DFT results

Calculations on MnZr3O8 (manganese zirconium oxide) (space group No. 166) with r2SCAN+rVV10 yield a mean electron mass of 0.66 electron masses.

Calculations on CdSSeSn (space group No. 186) with MS0 yield a mean electron mass of 0.77 electron masses.

With r2SCAN, we obtain for S2Sc2Te (space group No. 71) (-1.5% biaxial strain in the (001) plane) a mean electron mass of 0.72 electron masses.

With PBEsol, we obtain for BrIKRb (space group No. 123) a mean electron mass of 0.35 electron masses.

With r2SCAN, we obtain for HgPb3S2Se2 (space group No. 160) (remark: doubtful) a mean electron mass of 0.24 electron masses.

Calculations on BaBr6Te (space group No. 12) with AM05 yield a mean electron mass of 0.27 electron masses.

Calculations on C38H22 (space group No. 14) (at 1 GPa) with HSE06+D3(BJ) (remark: doubtful) yield a mean electron mass of 2.70 electron masses.

Calculations on NaSSeY (space group No. 160) with LDA yield a mean electron mass of 0.53 electron masses.

With HSE06, we obtain for NaTlIn2Cl4 (sodium thallium indium chloride) (space group No. 10) a mean electron mass of 0.46 electron masses.

Calculations on Ca2ZrPdO6 (space group Fm-3m) with LDA (remark: doubtful) yield a mean electron mass of 0.39 electron masses.

With HSE06+D3, we obtain for C7H6N4Se3 (space group P-1) a mean electron mass of 1.65 electron masses.

With PBEsol, we obtain for FeLaO6PbSn (space group No. 7) (remark: not the ground state) a mean electron mass of 1.51 electron masses.

With HSE06+D3(BJ), we obtain for Ga2Hg2S3Se (space group No. 160) a mean electron mass of 0.12 electron masses.

With LAK, we obtain for Rb2CaBr4 (rubidium calcium bromide) (space group No. 139) a mean electron mass of 0.40 electron masses.

With TASK, we obtain for BaSrCl4 (barium strontium chloride) (space group No. 123) (+2.4% biaxial strain in the (110) plane, other dimensions held) a mean electron mass of 0.88 electron masses.

Calculations on SrPtF6 (strontium platinum fluoride) (space group No. 225) (+3% biaxial strain in the (001) plane) with GLLB-SC (remark: doubtful) yield a mean electron mass of 2.21 electron masses.

Calculations on Ga2Al4As3Sb3 (space group P3m1) with HSE06 yield a mean electron mass of 0.09 electron masses.

With WC, we obtain for HfTi3O8 (hafnium titanium oxide) (space group No. 21) a mean electron mass of 0.64 electron masses.

With LDA, we obtain for KTaI6 (potassium tantalum iodide) (space group No. 12) a mean electron mass of 0.76 electron masses.

With LDA, we obtain for KAlSiO4 (space group I-4) (-1.5% biaxial strain in the (001) plane) a mean electron mass of 0.50 electron masses.

With PBEsol+D3(BJ), we obtain for CH6BF4N3 (space group No. 160) (at 6 GPa) a mean electron mass of 1.94 electron masses.

With vdW-DF-cx, we obtain for Hg2Zn5Te7 (mercury zinc telluride) (space group No. 119) a mean electron mass of 0.05 electron masses.

Calculations on Zr2SnSe6 (zirconium tin selenide) (space group No. 12) with HSE06 (remark: doubtful) yield a mean electron mass of 0.69 electron masses.

With r2SCAN, we obtain for Cs2InCl5 (cesium indium chloride) (space group No. 123) (-1% uniaxial strain along [100]) a mean electron mass of 0.65 electron masses.